DFT results

crystal & case & functional & remark & Bader charge of the attacked Hf [e] & Bader charge of the leaving O [e] \\
\hline
HfSiO$_4$ (amorphous) & reaction Hf-O + H2O → Hf-OH + H-O of one molecule with one Hf-O bond, at one 2.24 Å bond picked as typical, with the attacked Hf bonded to 6 O, and the leaving O to 1 Si and 2 Hf at angles of 104° and 127° to the bond, before the molecule comes & r²SCAN+rVV10 & a learned potential made the glass & 2.66 & -1.51 \\